First-principles data

Formula & Symmetry & System & Functional & Result & experiment \\
\hline
ZrTi$_{2}$Ni & Cmcm, No. 63 & spin-orbit: if heavy & r²SCAN with the coupling to phonons & r2SCAN electronic specific heat coefficient γ, including any spin-orbit correction 19.75 mJ/(mol K²) & - \\
LiSc$_{3}$Rh$_{4}$ & R$\bar{3}$m, No. 166 & - & r²SCAN with the coupling to phonons & r2SCAN electronic specific heat coefficient γ, including any spin-orbit correction 8.39 mJ/(mol K²) & - \\
La3Ti2N6 & I4/mmm & - & r²SCAN with the coupling to phonons & r2SCAN electronic specific heat coefficient γ, including any spin-orbit correction 6.85 mJ/(mol K²) & - \\
Ag$_{7}$Au$_{2}$ & P$\bar{3}$1m, No. 162 & - & Eliashberg theory (on r²SCAN's linear response, with PBEsol's spin-orbit correction) & r2SCAN electronic specific heat coefficient γ, including any spin-orbit correction 6.44 mJ/(mol K²); superconducting transition temperature from anisotropic Eliashberg theory in r2SCAN, including any correction for spin-orbit coupling 0.0 K; r2SCAN e-ph coupling parameter λ (incl. SOC correction, if any) 0.17; r2SCAN-based isotropic Migdal–Eliashberg critical temperature corrected for spin-orbit interaction where applicable 0.0 K; λ$_{ep}$⟨(ħω)²⟩ 25.5 meV²; logarithmic average phonon frequency ω$_{log}$ in r2SCAN, including any spin-orbit correction 10.6 meV & - \\
SrIr$_{2}$Si$_{2}$ & I4/mmm, No. 139 & - & Eliashberg theory (on r²SCAN's linear response, with PBEsol's spin-orbit correction) & r2SCAN electronic specific heat coefficient γ, including any spin-orbit correction 3.43 mJ/(mol K²); superconducting transition temperature from anisotropic Eliashberg theory in r2SCAN, including any correction for spin-orbit coupling 0.0 K; electron-phonon coupling parameter λ$_{el}$-ph 0.23; superconducting transition temperature from isotropic Eliashberg theory 0.0 K; λ⟨ω²⟩ (r2SCAN, with any SOC correction) 166 meV²; logarithmic average phonon frequency ω$_{log}$ in r2SCAN, including any spin-orbit correction 19.3 meV & - \\
GaSnO$_{2}$ & R$\bar{3}$m, No. 166 & - & Eliashberg theory (on r²SCAN's linear response, with PBEsol's spin-orbit correction) & r2SCAN electronic specific heat coefficient γ, including any spin-orbit correction 1.32 mJ/(mol K²); superconducting transition temperature from anisotropic Eliashberg theory in r2SCAN, including any correction for spin-orbit coupling 0.3 K; electron-phonon coupling parameter λ$_{el}$-ph 0.37; superconducting transition temperature from isotropic Eliashberg theory 0.1 K; London magnetic penetration depth of the defect-free crystal (r2SCAN plus any SOC correction) 35 nm; ξ$_{clean}$ (r²SCAN, incl. spin-orbit coupling correction, if any) 9885 nm & - \\
Sr3Ga3Al & C2/m & - & r²SCAN with the coupling to phonons & r2SCAN electronic specific heat coefficient γ, including any spin-orbit correction 11.19 mJ/(mol K²) & - \\
TbGa$_{3}$ & P6$_{3}$/mmc, No. 194 & - & r²SCAN with the coupling to phonons & r2SCAN electronic specific heat coefficient γ, including any spin-orbit correction 3.09 mJ/(mol K²) & - \\
ZrNiAl-type LaPdSn & - & - & Eliashberg theory (on r²SCAN's linear response, with PBEsol's spin-orbit correction) & r2SCAN electronic specific heat coefficient γ, including any spin-orbit correction 2.03 mJ/(mol K²); superconducting transition temperature from anisotropic Eliashberg theory in r2SCAN, including any correction for spin-orbit coupling 0.0 K; r2SCAN e-ph coupling parameter λ (incl. SOC correction, if any) 0.17; r2SCAN-based isotropic Migdal–Eliashberg critical temperature corrected for spin-orbit interaction where applicable 0.0 K; λ$_{ep}$⟨(ħω)²⟩ 22.8 meV²; logarithmic average phonon frequency ω$_{log}$ in r2SCAN, including any spin-orbit correction 10.5 meV & - \\
Zr$_{2}$Si & I4/mcm, No. 140 & - & r²SCAN with the coupling to phonons & r2SCAN electronic specific heat coefficient γ, including any spin-orbit correction 3.84 mJ/(mol K²) & - \\
Li2PtGa & F-43m & - & Eliashberg theory (on r²SCAN's linear response, with PBEsol's spin-orbit correction) & r2SCAN electronic specific heat coefficient γ, including any spin-orbit correction 4.31 mJ/(mol K²); superconducting transition temperature from anisotropic Eliashberg theory in r2SCAN, including any correction for spin-orbit coupling 0.4 K; electron-phonon coupling parameter λ$_{el}$-ph 0.426; r2SCAN-based isotropic Migdal–Eliashberg critical temperature corrected for spin-orbit interaction where applicable 0.4 K; London magnetic penetration depth of the defect-free crystal (r2SCAN plus any SOC correction) 32 nm; ξ$_{clean}$ (r²SCAN, incl. spin-orbit coupling correction, if any) 2545 nm & - \\
In$_{4}$Te$_{2}$Se$_{3}$ & C2/m, No. 12 & - & Eliashberg theory (on r²SCAN's linear response, with PBEsol's spin-orbit correction) & r2SCAN electronic specific heat coefficient γ, including any spin-orbit correction 8.92 mJ/(mol K²); superconducting transition temperature from anisotropic Eliashberg theory in r2SCAN, including any correction for spin-orbit coupling 1.5 K; electron-phonon coupling parameter λ$_{el}$-ph 0.58; superconducting transition temperature from isotropic Eliashberg theory 1.4 K; London magnetic penetration depth of the defect-free crystal (r2SCAN plus any SOC correction) 70 nm; ξ$_{clean}$ (r²SCAN, incl. spin-orbit coupling correction, if any) 437 nm & - \\
Rh$_{3}$Cu$_{2}$Sb & P$\bar{3}$m1, No. 164 & - & Eliashberg theory (on r²SCAN's linear response, with PBEsol's spin-orbit correction) & r2SCAN electronic specific heat coefficient γ, including any spin-orbit correction 10.45 mJ/(mol K²); superconducting transition temperature from anisotropic Eliashberg theory in r2SCAN, including any correction for spin-orbit coupling 0.0 K; electron-phonon coupling parameter λ$_{el}$-ph 0.16; r2SCAN-based isotropic Migdal–Eliashberg critical temperature corrected for spin-orbit interaction where applicable 0.0 K; λ⟨ω²⟩ (r2SCAN, with any SOC correction) 45 meV²; logarithmic average phonon frequency ω$_{log}$ 13.2 meV & - \\
TaFeP & Pnma, No. 62 & - & Eliashberg theory (on r²SCAN's linear response, with PBEsol's spin-orbit correction) & r2SCAN electronic specific heat coefficient γ, including any spin-orbit correction 1.89 mJ/(mol K²); superconducting transition temperature from anisotropic Eliashberg theory in r2SCAN, including any correction for spin-orbit coupling 0.0 K; electron-phonon coupling parameter λ$_{el}$-ph 0.15; superconducting transition temperature from isotropic Eliashberg theory 0.0 K; λ⟨ω²⟩ (r2SCAN, with any SOC correction) 144 meV²; logarithmic average phonon frequency ω$_{log}$ in r2SCAN, including any spin-orbit correction 25.2 meV & - \\
CaNi$_{6}$Si$_{4}$ & P$\bar{6}$m2, No. 187 & - & r²SCAN with the coupling to phonons & r2SCAN electronic specific heat coefficient γ, including any spin-orbit correction 15.60 mJ/(mol K²) & - \\
Y4NiS3 & R-3m & spin-orbit: if heavy & r²SCAN with the coupling to phonons & r2SCAN electronic specific heat coefficient γ, including any spin-orbit correction 21.94 mJ/(mol K²) & - \\
A15 Nb$_{3}$Ir & - & - & Eliashberg theory (on r²SCAN's linear response, with PBEsol's spin-orbit correction) & r2SCAN electronic specific heat coefficient γ, including any spin-orbit correction 8.72 mJ/(mol K²); superconducting transition temperature from anisotropic Eliashberg theory in r2SCAN, including any correction for spin-orbit coupling 2.2 K; electron-phonon coupling parameter λ$_{el}$-ph 0.53; superconducting transition temperature from isotropic Eliashberg theory 2.0 K; relative width of the superconducting gap distribution on the Fermi surface in r2SCAN, with any spin-orbit coupling correction 44 %; London magnetic penetration depth of the defect-free crystal (r2SCAN plus any SOC correction) 65 nm & superconducting temperature 1.9 K (A15) \\
Ti3W & P21/m & - & Eliashberg theory (on r²SCAN's linear response, with PBEsol's spin-orbit correction) & r2SCAN electronic specific heat coefficient γ, including any spin-orbit correction 28.75 mJ/(mol K²); superconducting transition temperature from anisotropic Eliashberg theory in r2SCAN, including any correction for spin-orbit coupling 14.9 K; electron-phonon coupling parameter λ$_{el}$-ph 1.16; r2SCAN-based isotropic Migdal–Eliashberg critical temperature corrected for spin-orbit interaction where applicable 14.1 K; relative width of the superconducting gap distribution on the Fermi surface in r2SCAN, with any spin-orbit coupling correction 33 %; London magnetic penetration depth of the defect-free crystal (r2SCAN plus any SOC correction) 77 nm & - \\
ZrWMo & Imma, No. 74 & - & Eliashberg theory (on r²SCAN's linear response, with PBEsol's spin-orbit correction) & r2SCAN electronic specific heat coefficient γ, including any spin-orbit correction 4.15 mJ/(mol K²); superconducting transition temperature from anisotropic Eliashberg theory in r2SCAN, including any correction for spin-orbit coupling 0.0 K; electron-phonon coupling parameter λ$_{el}$-ph 0.25; superconducting transition temperature from isotropic Eliashberg theory 0.0 K; λ⟨ω²⟩ (r2SCAN, with any SOC correction) 105 meV²; logarithmic average phonon frequency ω$_{log}$ in r2SCAN, including any spin-orbit correction 18.4 meV & - \\
Sc$_{3}$PdAl$_{3}$Si$_{2}$ & P$\bar{6}$2m, No. 189 & - & r²SCAN with the coupling to phonons & r2SCAN electronic specific heat coefficient γ, including any spin-orbit correction 12.16 mJ/(mol K²) & - \\
Sc$_{4}$ZrN$_{5}$ & Immm, No. 71 & - & r²SCAN with the coupling to phonons & r2SCAN electronic specific heat coefficient γ, including any spin-orbit correction 4.17 mJ/(mol K²) & - \\
NiPdGe & P$\bar{6}$2m, No. 189 & spin-orbit: if heavy & r²SCAN with the coupling to phonons & r2SCAN electronic specific heat coefficient γ, including any spin-orbit correction 2.25 mJ/(mol K²) & - \\
Sc4AsS3 & I4/mmm & - & r²SCAN with the coupling to phonons & r2SCAN electronic specific heat coefficient γ, including any spin-orbit correction 13.16 mJ/(mol K²) & - \\
Ti2BC & Cmcm & - & r²SCAN with the coupling to phonons & r2SCAN electronic specific heat coefficient γ, including any spin-orbit correction 4.61 mJ/(mol K²) & - \\
Hf5N4 & R-3m & - & Eliashberg theory (on r²SCAN's linear response, with PBEsol's spin-orbit correction) & r2SCAN electronic specific heat coefficient γ, including any spin-orbit correction 19.91 mJ/(mol K²); superconducting transition temperature from anisotropic Eliashberg theory in r2SCAN, including any correction for spin-orbit coupling 10.9 K; electron-phonon coupling parameter λ$_{el}$-ph 0.97; superconducting transition temperature from isotropic Eliashberg theory 10.4 K; relative width of the superconducting gap distribution on the Fermi surface in r2SCAN, with any spin-orbit coupling correction 33 %; London magnetic penetration depth of the defect-free crystal (r2SCAN plus any SOC correction) 81 nm & - \\
Sc$_{3}$ZrN$_{3}$ & I$\bar{4}$3m, No. 217 & - & r²SCAN with the coupling to phonons & r2SCAN electronic specific heat coefficient γ, including any spin-orbit correction 6.38 mJ/(mol K²) & - \\
MnP-type RhAs & - & - & r²SCAN with the coupling to phonons & r2SCAN electronic specific heat coefficient γ, including any spin-orbit correction 2.86 mJ/(mol K²) & - \\
Sc6SiS5 & C2/m & - & r²SCAN with the coupling to phonons & r2SCAN electronic specific heat coefficient γ, including any spin-orbit correction 17.80 mJ/(mol K²) & - \\
Sc$_{3}$Te$_{2}$Se$_{2}$ & C2/m, No. 12 & - & Eliashberg theory (on r²SCAN's linear response, with PBEsol's spin-orbit correction) & r2SCAN electronic specific heat coefficient γ, including any spin-orbit correction 6.68 mJ/(mol K²); superconducting transition temperature from anisotropic Eliashberg theory in r2SCAN, including any correction for spin-orbit coupling 0.0 K; r2SCAN e-ph coupling parameter λ (incl. SOC correction, if any) 0.23; r2SCAN-based isotropic Migdal–Eliashberg critical temperature corrected for spin-orbit interaction where applicable 0.0 K; λ$_{ep}$⟨(ħω)²⟩ 91.2 meV²; logarithmic average phonon frequency ω$_{log}$ in r2SCAN, including any spin-orbit correction 17.0 meV & - \\
Y$_{3}$SbSe$_{2}$ & Immm, No. 71 & - & Eliashberg theory (on r²SCAN's linear response, with PBEsol's spin-orbit correction) & r2SCAN electronic specific heat coefficient γ, including any spin-orbit correction 8.93 mJ/(mol K²); superconducting transition temperature from anisotropic Eliashberg theory in r2SCAN, including any correction for spin-orbit coupling 0.9 K; electron-phonon coupling parameter λ$_{el}$-ph 0.48; r2SCAN-based isotropic Migdal–Eliashberg critical temperature corrected for spin-orbit interaction where applicable 0.8 K; London magnetic penetration depth of the defect-free crystal (r2SCAN plus any SOC correction) 48 nm; ξ$_{clean}$ (r²SCAN, incl. spin-orbit coupling correction, if any) 912 nm & - \\
Ti$_{4}$ZnGa$_{5}$ & P4/m, No. 83 & - & r²SCAN with the coupling to phonons & r2SCAN electronic specific heat coefficient γ, including any spin-orbit correction 16.64 mJ/(mol K²) & - \\
V2WMo & Fm-3m & - & Eliashberg theory (on r²SCAN's linear response, with PBEsol's spin-orbit correction) & r2SCAN electronic specific heat coefficient γ, including any spin-orbit correction 8.67 mJ/(mol K²); superconducting transition temperature from anisotropic Eliashberg theory in r2SCAN, including any correction for spin-orbit coupling 0.1 K; r2SCAN e-ph coupling parameter λ (incl. SOC correction, if any) 0.37; r2SCAN-based isotropic Migdal–Eliashberg critical temperature corrected for spin-orbit interaction where applicable 0.1 K; London magnetic penetration depth of the defect-free crystal (r2SCAN plus any SOC correction) 31 nm; ξ$_{clean}$ (r²SCAN, incl. spin-orbit coupling correction, if any) 4585 nm & - \\